Calculations on a N substitutional on O (NO) (site 1 of 4) in ordered Sn<sub>0.5</sub>Si<sub>0.5</sub>O<sub>2</sub> [P2<sub>1</sub>] (1 in 16) with MACE-MPA-0 (machine-learned potential) yield a substitution energy of 5.0 eV. With vdW-DF2, we obtain for a N substitutional on O (NO) (next to 4 Mg and 2 Zn) in Mg<sub>5</sub>O<sub>6</sub>Zn [C2/m] (1 in 12) (remark: doubtful: it includes the strain energy of another functional's geometry) a substitution energy of 5.4 eV. With DFT (PBE), we obtain for a C substitutional on N (CN) (site 1 of 3) in Al<sub>4</sub>N<sub>3</sub>P [Pm] (under +1.5% of biaxial strain in the (001) plane (on the ordered crystal's own axes), 1 in 12) a substitution energy of 2.8 eV. Calculations on Sb substituting for Ge in Ge3Si3N8 [P-6] (1 in 6) with RPBE (remark: doubtful: it includes the strain energy of another functional's geometry) yield a substitution energy of 3.7 eV. Calculations on a Cu substitutional on Zn (CuZn) (site 1 of 5) in HgS<sub>3</sub>Se<sub>3</sub>Zn<sub>5</sub> [P3m1] (1 in 15) with DFT-LDA (remark: doubtful: it includes the strain energy of another functional's geometry) yield a substitution energy of 1.6 eV. With r2SCAN meta-GGA, we obtain for a S substitutional on Bi (SBi) in zincblende BiGa (1 in 16) a substitution energy of -0.3 eV. Calculations on B substituting for N in Hf4CN2 [I4/mmm] (1 in 10) with SevenNet-l3i5 (machine-learned potential) yield a substitution energy of 2.5 eV. Calculations on Bi substituting for Ge in ThGeSe [I4/mmm] (1 in 10) with PET-MAD-S 1.6 (machine-learned potential) yield a substitution energy of 0.4 eV. Calculations on a Zr substitutional on Ta (ZrTa) in theta-NTa (1 in 18) with DFT (PBE) yield a substitution energy of -0.2 eV. Calculations on Ba substituting for K in KMgP [P4/nmm] (1 in 8) with RPBE (remark: doubtful: it includes the strain energy of another functional's geometry) yield a substitution energy of 0.5 eV. Calculations on Zn substituting for Al in GaAlPAs [Pmm2] (1 in 8) with DFT-LDA yield a substitution energy of 1.2 eV. With RPBE, we obtain for Sn substituting for In (site 2 of 2) in CuIn2Al3O8 [P1] (1 in 4) (remark: doubtful: it includes the strain energy of another functional's geometry) a substitution energy of 1.4 eV. With r2SCAN+rVV10, we obtain for a Sb substitutional on Sn (SbSn) (site 3 of 3) in PtSe<sub>8</sub>Sn<sub>3</sub> [P2/m] (1 in 6) (remark: doubtful: it includes the strain energy of another functional's geometry) a substitution energy of 1.0 eV. Calculations on a Bi substitutional on Zr (BiZr) in ordered Hf<sub>0.5</sub>Zr<sub>0.5</sub>O<sub>2</sub> [Pban] (1 in 4) with MACE-MPA-0 (machine-learned potential) yield a substitution energy of 7.4 eV. With r2SCAN meta-GGA, we obtain for Ba substituting for K in KNbO3 [P4mm] (1 in 8) (remark: doubtful) a substitution energy of -2.2 eV. With DFT-LDA, we obtain for Al substituting for Ga in In3GaBr3 [Pm-3m] (1 in 4) a substitution energy of 0.3 eV.